crystal & system & method & bond distance of the new Si–H bond in the final state [Å] \\
\hline
Si(111), with one H on each top Si atom & etch step (*Si)SiH3 + HCl(g) → *SiH + SiH3Cl(g) (HCl breaking the last Si-Si back bond), 1.15 nm² cell & r2SCAN+rVV10 & 1.50 \\